Calculations on cubic Cd4Be3Si3O12Te [#218] with DFT (r2SCAN) yield an electrons per atom (filled shells, Te 5s) of 1.8, a band centre from the valence band top (filled shells, Te 5s) of -9.62 eV, an electrons per atom (filled shells, Te 5p) of 5.0 and a band centre from the valence band top (filled shells, Te 5p) of -0.52 eV.